First-principles data

Compound & Symmetry & Case & Theory & net magnetic moment μ [Bohr magnetons per atom] \\
\hline
lanthanum yttrium chromium oxide LaYCr$_2$O$_6$ & R3 & [0001] axis strained uniaxially by +2% & GGA-PBE & 0.00 \\